Simulation summary

Within HSE06 hybrid DFT, a CdLiCsP₂O₇(210) slab (No. 26) (top layer half a layer of O, then half a layer of Cs₂Li₄O₄, half a layer of O and O, from the bulk band edges) is found to have an electron affinity of 2.1 eV. Within r2SCAN meta-GGA, a Na₂CrO₄·4H₂O(011) slab (No. 14) (top layer H, then half a layer of O, half a layer of O, H, NaH₂ and OH₂, from the bulk band edges) is found to have an electron affinity of 3.7 eV. a thallium(III) selenide(001) slab (No. 15) (top layer Se, then Tl, from the bulk band edges) was studied in r2SCAN+rVV10, where its electron affinity equals 3.7 eV. The (100) surface of Mg2GeO4 (Pnma) (ending in Mg over 2 O, from the bulk band edges) was studied in r2SCAN meta-GGA, where its electron affinity equals 1.6 eV. an ordered CuGa₀.₅Al₀.₅SeS(110) slab (No. 5) (top layer Cu, then S, Cu, Se and Al, from the bulk band edges) was studied in r2SCAN meta-GGA, where its electron affinity equals 3.9 eV. a Fe₂Sr₃O₈(110) slab (No. 12) (top layer half a layer of Sr, then Sr and O, from the bulk band edges) was studied in HSE06 hybrid DFT, where its electron affinity equals 3.0 eV. Within HSE06 hybrid DFT, a NiZnAgF₆(102̄) slab (No. 15) (top layer F, then 2 F, F, AgZnNi and 2 F, from the bulk band edges) is found to have an electron affinity of 6.1 eV. The (100) surface of K2SrCu(NO2)6 (Fmmm) (ending in N over K2O4, from the bulk band edges) was studied in HSE06 hybrid DFT, where its electron affinity equals 3.5 eV.